DFT results

compound, method, remark, ΔE_diss(0 K) [eV]
gas-phase dissociation Si(O)Me2⁺ → SiMe2 + O⁺, ωB97M-V//ωB97X-D3(BJ), not checked against measurements, 10.93